According to r2SCAN meta-GGA, Al11 La6 O28 Ta1 (space group C2, no. 5) has a gap's change for 1% of stretch in the plane of -45 meV.